MoWGe2Si2 (No. 39), superlattice with a 2 + 2 repeat by PBEsol => mean distance from W to its 10 nearest neighbours 2.657 Å